Calculated properties

r2SCAN+rVV10 predicts that P4/mmm MnIr(110) on R3m InSe(0001) (remark: this method failed a lab check: work of separation) has a work of separation per unit area of 1.24 J/m².
r2SCAN+rVV10 predicts that the Pt(001)/rutile-type SiO2(100) interface (remark: this method failed a lab check: a work of adhesion's change between two substrates) has an interface separation energy of 0.44 J/m², an adhesion work (no more than twice the surface energy of the metal) of 0.44 J/m² and a contact angle of 146 °.
r2SCAN+rVV10 gives Fm-3m HoAs(100) on F-43m InP(100) (remark: this method failed a lab check: work of separation) a work of separation per unit area of 1.28 J/m².
r2SCAN+rVV10 gives the AgScO2(01-12)/LiF(100) interface a work of separation per unit area of 0.58 J/m², a shortest nearest-neighbor distance across the interface of 1.94 Å and an interface dipole of 1.16 eV.
r2SCAN+rVV10 predicts that the Mo(110)/BaMoO4(001) interface (remark: this method failed a lab check: work of separation) has a work of separation per unit area of 1.42 J/m².
r2SCAN+rVV10 predicts that the Ag(111)/Ca3VN3(010) interface (remark: this method failed a lab check: work of separation) has a work of separation per unit area of 1.05 J/m².
r2SCAN+rVV10 predicts that the Pd(111)/ThIr5(0001) interface has a work of separation per unit area of 4.39 J/m², a shortest nearest-neighbor distance across the interface of 2.66 Å and a work function of Pd minus that of ThIr5 of -0.07 eV.
r2SCAN+rVV10 gives the KPrTe2(10-14)/Ca2Sn(100) interface a work of separation per unit area of 0.80 J/m², a shortest nearest-neighbor distance across the interface of 2.97 Å and an interface dipole of 0.62 eV.
r2SCAN+rVV10 gives the GeAsSe(001)/Cs2ZrCl6(100) interface a work of separation per unit area of 0.15 J/m², a shortest nearest-neighbor distance across the interface of 3.51 Å and an interface dipole of 0.33 eV.
r2SCAN+rVV10 predicts that the PtCoO2(01-12)/InGaP2(100) [zincblende (110)] interface (remark: this method failed a lab check: work of separation) has a work of separation per unit area of 1.22 J/m².
r2SCAN+rVV10 gives the ScPtSb(110)/RbDyS2(10-14) interface a work of separation per unit area of 0.69 J/m², a shortest nearest-neighbor distance across the interface of 2.62 Å and an interface dipole of 1.08 eV.
r2SCAN+rVV10 predicts that the Co2B(101)/AlN(10-10) interface (remark: this method failed a lab check: work of separation) has a work of separation per unit area of 2.50 J/m².
r2SCAN+rVV10 gives the monoclinic MoO2(100)/Mg2Ge(110) interface (remark: this method failed a lab check: work of separation) a work of separation per unit area of 1.40 J/m².
r2SCAN+rVV10 predicts that the rhombohedral CuAlO2(01-12)/InGaAs2(112) [zincblende (110)] interface has a work of separation per unit area of 0.83 J/m², a shortest nearest-neighbor distance across the interface of 2.15 Å and an interface dipole of -0.39 eV.
r2SCAN+rVV10 gives the ZrSi2(021)/NiS(11-20) interface a work of separation per unit area of 2.19 J/m², a shortest nearest-neighbor distance across the interface of 2.12 Å and a work function of ZrSi2 minus that of NiS of -0.80 eV.
r2SCAN+rVV10 predicts that the InGaP2(112) [zincblende (110)]/AlInAs2(112) [zincblende (110)] interface, coincidence cell 2 has a work of separation per unit interface area of 1.73 J/m², a distance between the closest film and substrate atoms of 2.39 Å and an interface dipole of 0.09 eV.
r2SCAN+rVV10 predicts that the TiB2(10-11)/MoN(10-11) interface has a work of separation per unit area of 3.44 J/m², a shortest nearest-neighbor distance across the interface of 1.53 Å and a work function of TiB2 minus that of MoN of 0.71 eV.
r2SCAN+rVV10 gives the Mo2N(001)/MnSb(10-10) interface a work of separation per unit area of 1.85 J/m², a shortest nearest-neighbor distance across the interface of 2.66 Å and a work function of Mo2N minus that of MnSb of -0.72 eV.
r2SCAN+rVV10 predicts that the Pd(001)/MgWO4(010) interface (remark: this method failed a lab check: a work of adhesion's change between two substrates) has an interface separation energy of 0.82 J/m², an adhesion work (no more than twice the surface energy of the metal) of 0.82 J/m² and a contact angle of 127 °.
r2SCAN+rVV10 gives the CuAu(101)/Ni2B(101) interface an interface separation energy of 3.28 J/m², an adhesion work (no more than twice the surface energy of the metal) of 2.81 J/m², a contact angle of 0 ° and an interface spacing of 1.71 Å.
r2SCAN+rVV10 predicts that Pm-3m CsPbBr3(100) on R-3m Ba2NF(10-14) has a work of separation per unit area of 0.96 J/m², a shortest nearest-neighbor distance across the interface of 2.15 Å and an interface dipole of 1.98 eV.
r2SCAN+rVV10 predicts that the hexagonal La(0001)/YPt3(111) interface has a work of separation per unit area of 3.30 J/m², a shortest nearest-neighbor distance across the interface of 2.69 Å and a work function of La minus that of YPt3 of -1.00 eV.
r2SCAN+rVV10 gives the CrB(010)/MgGeO3(110) interface (remark: this method failed a lab check: work of separation) a work of separation per unit area of 1.53 J/m².
r2SCAN+rVV10 gives the Sb2Se3(100)/SrZnF4(001) interface a work of separation per unit area of 0.26 J/m², a shortest nearest-neighbor distance across the interface of 2.81 Å and an interface dipole of -0.36 eV.